First-principles data

Calculations on the Ge₃C₂ (110) surface (space group Imm2, orthorhombic) (film thickness 8.1 Å) with DFT (r2SCAN) yield an ionization potential of 4.79 eV.
Calculations on the Sr₂AgBi (110) surface (space group Fm3̄m, cubic) (film thickness 11.2 Å) with HSE12s yield an ionization potential of 2.99 eV.
With PBEsol+D3(BJ), we obtain for the (100) surface of Mg2C3 (space group Pnnm) (15.8 Å film) an ionization potential of 4.87 eV.
Calculations on the BaTeS₃ (001) surface (space group Pnma, orthorhombic) (film thickness 16.5 Å) with hybrid DFT (HSE06) yield an ionization potential of 5.38 eV.
With HSE06+D3, we obtain for a 2D sheet of Hf₂SSe₃ (space group Pmn2₁, orthorhombic) (1L) an ionization potential of 6.21 eV.
Calculations on the ScAgF₄ (010) surface (space group P2₁/c, monoclinic) (film thickness 7.8 Å) with hybrid DFT (HSE06) yield an ionization potential of 7.74 eV.
Calculations on a 2D sheet of InSbSe (space group Cm, monoclinic) (N = 2 layers) with PBEsol+D3(BJ) (remark: doubtful) yield an ionization potential of 4.63 eV.
With EV93, we obtain for a 2D sheet of ScSeCl (space group Pmmn, orthorhombic) (N = 2 layers) an ionization potential of 5.85 eV.
With r2SCAN+rVV10, we obtain for yttrium on the lanthanum site (YLa) in a sheet of LaFI₂ (1-in-9 replacement) an ionization potential of 6.76 eV.
With DFT (PBEsol), we obtain for the RbKZn₂P₂ (112̄0) surface (space group P3̄m1, trigonal) (film thickness 4.0 Å) an ionization potential of 3.05 eV.
With DFT (PBEsol), we obtain for the HgP₂ (100) surface (space group Pna2₁, orthorhombic) (film thickness 4.9 Å) an ionization potential of 4.91 eV.
Calculations on a 2D sheet of Nb₃TeCl₇ (space group P3̄m1, trigonal) (1L) with r2SCAN+D3(BJ) (remark: doubtful) yield an ionization potential of 5.68 eV.